First-principles data

crystal, symmetry, theory, remark, result
strontium selenide (Sr4Se3), R-3m, DFT (r2SCAN), -, theoretical band gap 0.00 eV
BiSbSe3, C2/m, PET-OMAD-S (machine-learned potential), doubtful: it relaxed to a cell whose proportions differ from the given one's by over 8%, shear modulus (Hill average) 11.61 GPa; Young's modulus (Hill average) 30.30 GPa; Poisson's ratio (Hill average) 0.305; longitudinal speed of sound in a polycrystal 2.442 km/s; transverse speed of sound in a polycrystal 1.293 km/s; elastic Debye temperature 143.2 K